W2Te3Se (space group P63/mmc) by r2SCAN+rVV10 -> net spin moment 0.00 Bohr magnetons per atom